compound & symmetry & functional & mass density [g cm⁻³] & energy relative to the most stable decomposition products [meV/atom] & atomisation energy per atom [eV/atom] & DOS at the Fermi level [per eV per atom] \\
\hline
CeB2C2 & #127 & r²SCAN & 5.61 & -38 & 6.83 & 0.38 \\